[r2SCAN+rVV10] polar orthorhombic (Pca21) ZrO2 with Ca on 3.12% of the cation sites and compensating vacancies on 1.56% of the O sites, (001) film at +1% biaxial strain, one quasi-random Zr31CaO63 cell, single domain, axis 1 the long one and 3 along the polarization as counted from fluorite (remark: not checked against measurements): elastic modulus C44 = 80 GPa, elastic modulus C55 = 73 GPa, elastic modulus C66 = 104 GPa
[HSE06 hybrid DFT] aluminum- and scandium-doped Pca2_1 Hf0.5Zr0.5O2 with the two dopants on 6.25% and 6.25% of the cation sites respectively and 3.12% of the O sites vacant for charge compensation, unstressed, one Hf14Zr14Al2Sc2O62 special quasi-random structure, single-domain, long axis labelled 1, positive 3 along the polarization relative to the fluorite parent phase (remark: not checked against measurements; a more distorted form of the stress-free polar phase is lower): elastic modulus C44 = 64 GPa, elastic modulus C55 = 36 GPa, elastic modulus C66 = 91 GPa
[DFT-LDA] Sn-doped polar orthorhombic Hf0.5Zr0.5O2 (Pca2₁) with Sn on 6.25% of cation sites, biaxially strained (0%) (111) film, one Hf15Zr15Sn2O64 special quasi-random supercell, monodomain state, direction 1 the long axis and direction 3 the polar axis, with P measured from fluorite (remark: not checked against measurements): elastic modulus C44 = 91 GPa, elastic modulus C55 = 93 GPa, elastic modulus C66 = 135 GPa
[DFT-LDA] polar orthorhombic (Pca21) Hf0.5Zr0.5O2 with Sm on 6.25% of the cation sites and compensating vacancies on 1.56% of the O sites, stress-free, one quasi-random Hf15Zr15Sm2O63 cell, single domain, axis 1 the long one and 3 along the polarization as counted from fluorite (remark: not checked against measurements): elastic modulus C44 = 85 GPa, elastic modulus C55 = 84 GPa, elastic modulus C66 = 119 GPa
[r2SCAN+rVV10] HfO2, polar orthorhombic Pca21 structure, O sublattice 1.56% vacant with no charge compensation, monodomain (001) film under 0% biaxial epitaxial strain, Hf32O63 cell, long axis along 1, polarization (relative to fluorite) along 3 (remark: not checked against measurements): elastic modulus C44 = 99 GPa, elastic modulus C55 = 100 GPa, elastic modulus C66 = 142 GPa
[DFT-LDA] polar orthorhombic (Pca21) HfO2 with Al on 12.5% of the cation sites and compensating vacancies on 3.12% of the O sites, (001) film at 0% biaxial strain, one quasi-random Hf28Al4O62 cell, single domain, axis 1 the long one and 3 along the polarization as counted from fluorite (remark: not checked against measurements; a more distorted form of the stress-free polar phase is lower): elastic modulus C44 = 84 GPa, elastic modulus C55 = 60 GPa, elastic modulus C66 = 107 GPa
[r2SCAN meta-GGA] Lu- and Ta-codoped o-HfO2 (Pca2₁), Lu at 6.25% and Ta at 6.25% of the cation sublattice, unstressed, one Hf28Lu2Ta2O64 special quasi-random structure, single-domain, long axis labelled 1, positive 3 along the polarization relative to the fluorite parent phase (remark: not checked against measurements): elastic modulus C44 = 95 GPa, elastic modulus C55 = 91 GPa, elastic modulus C66 = 133 GPa
[DFT (PBEsol)] polar orthorhombic (Pca21) ZrO2 with Ce on 6.25% of the cation sites, (111) film at 0% biaxial strain, one quasi-random Zr30Ce2O64 cell, single domain, axis 1 the long one and 3 along the polarization as counted from fluorite (remark: not checked against measurements): elastic modulus C44 = 79 GPa, elastic modulus C55 = 78 GPa, elastic modulus C66 = 113 GPa
[r2SCAN+rVV10] HfO2 (polar orthorhombic Pca2₁) doped with Ba on 3.12% of the cation sublattice and charge-balanced by vacancies on 1.56% of O sites, biaxially strained (-2%) (111) film, one Hf31BaO63 special quasi-random supercell, monodomain state, direction 1 the long axis and direction 3 the polar axis, with P measured from fluorite (remark: not checked against measurements): elastic modulus C44 = 98 GPa, elastic modulus C55 = 102 GPa, elastic modulus C66 = 136 GPa
[DFT-LDA] gadolinium- and germanium-doped Pca2_1 ZrO2 with the two dopants on 12.5% and 6.25% of the cation sites respectively and 3.12% of the O sites vacant for charge compensation, unstressed, one Zr26Gd4Ge2O62 special quasi-random structure, single-domain, long axis labelled 1, positive 3 along the polarization relative to the fluorite parent phase (remark: not checked against measurements; the polar phase is strongly distorted): elastic modulus C44 = 61 GPa, elastic modulus C55 = 60 GPa, elastic modulus C66 = 80 GPa
[DFT (PBEsol)] HfO2 (polar orthorhombic Pca2₁) doped with Al on 12.5% of the cation sublattice and charge-balanced by vacancies on 3.12% of O sites, unstressed, one Hf28Al4O62 special quasi-random structure, single-domain, long axis labelled 1, positive 3 along the polarization relative to the fluorite parent phase (remark: not checked against measurements; a more distorted form of the stress-free polar phase is lower): elastic modulus C44 = 78 GPa, elastic modulus C55 = 44 GPa, elastic modulus C66 = 95 GPa
[DFT-LDA] polar o-Hf0.5Zr0.5O2 co-doped with cation-site Nb (6.25%) and anion-site N (3.12%), unstressed, one Hf15Zr15Nb2O62N2 special quasi-random structure, single-domain, long axis labelled 1, positive 3 along the polarization relative to the fluorite parent phase (remark: not checked against measurements): elastic modulus C44 = 90 GPa, elastic modulus C55 = 96 GPa, elastic modulus C66 = 135 GPa
[DFT (PBEsol)] polar orthorhombic (Pca21) HfO2 with Be on 9.38% of the cation sites and compensating vacancies on 4.69% of the O sites, stress-free, one quasi-random Hf29Be3O61 cell, single domain, axis 1 the long one and 3 along the polarization as counted from fluorite (remark: not checked against measurements; the polar phase is strongly distorted; a more distorted form of the stress-free polar phase is lower): elastic modulus C44 = 64 GPa, elastic modulus C55 = 60 GPa, elastic modulus C66 = 82 GPa
[DFT (PBEsol)] ZrO2, polar orthorhombic Pca21 structure, O sublattice 1.56% vacant with no charge compensation, monodomain (111) film under -2% biaxial epitaxial strain, Zr32O63 cell, long axis along 1, polarization (relative to fluorite) along 3 (remark: not checked against measurements): elastic modulus C44 = 84 GPa, elastic modulus C55 = 94 GPa, elastic modulus C66 = 131 GPa
[r2SCAN meta-GGA] aluminum- and gallium-doped Pca2_1 ZrO2 with the two dopants on 3.12% and 3.12% of the cation sites respectively and 1.56% of the O sites vacant for charge compensation, unstressed, one Zr30AlGaO63 special quasi-random structure, single-domain, long axis labelled 1, positive 3 along the polarization relative to the fluorite parent phase (remark: not checked against measurements): elastic modulus C44 = 67 GPa, elastic modulus C55 = 51 GPa, elastic modulus C66 = 87 GPa
[r2SCAN+rVV10] ZrO2 (polar orthorhombic Pca2₁) doped with Er on 18.8% of the cation sublattice and charge-balanced by vacancies on 4.69% of O sites, unstressed, one Zr26Er6O61 special quasi-random structure, single-domain, long axis labelled 1, positive 3 along the polarization relative to the fluorite parent phase (remark: not checked against measurements; the polar phase is strongly distorted; a more distorted form of the stress-free polar phase is lower): elastic modulus C44 = 63 GPa, elastic modulus C55 = 55 GPa, elastic modulus C66 = 74 GPa